DFT results

[PET-MAD, on structures that it relaxed and DFT didn't] CuPt2O3 (11-2) [P2/m] (remark: on (11−2), O next to Pt, H to O): E_ads(dissociated H2O, adjacent fragments, MLIP//MLIP) = -0.94 eV
[PET-MAD, on structures that it relaxed and DFT didn't] Li2IrO3 (001) [P2_1/m] (remark: on (001), O next to Li, H to O): E_ads(dissociated H2O, adjacent fragments, MLIP//MLIP) = -0.83 eV
[PET-MAD, on structures that it relaxed and DFT didn't] In27Bi25O (001) [P1] (remark: on the InBi11 side of (001), O next to In, H to O): E_ads(dissociated H2O, adjacent fragments, MLIP//MLIP) = -0.57 eV
[PET-MAD, on structures that it relaxed and DFT didn't] Sm18Si4As17 (0001) [R-3m] (remark: on (0001), next to Si): E_ads(dissociated H2O, adjacent fragments, MLIP//MLIP) = -0.95 eV
[PET-MAD, on structures that it relaxed and DFT didn't] Sc5Hf6N12 (0001) [P-3m1] (remark: on (0001), O next to Hf, H to N): E_ads(dissociated H2O, adjacent fragments, MLIP//MLIP) = -1.76 eV
[PET-MAD, on structures that it relaxed and DFT didn't] W2NiPt3 (110) [Pmmn] (remark: on (110), O next to Ni and W, H to Pt): E_ads(dissociated H2O, adjacent fragments, MLIP//MLIP) = -1.37 eV
[PET-MAD, on structures that it relaxed and DFT didn't] anatase-type ZrO2 (101) (remark: on (101), O next to Zr, H to O): E_ads(dissociated H2O, adjacent fragments, MLIP//MLIP) = -0.81 eV
[PET-MAD, on structures that it relaxed and DFT didn't] TaVO5 (001) [P4/n] (remark: on (001), O next to V, H to O): E_ads(dissociated H2O, adjacent fragments, MLIP//MLIP) = 0.52 eV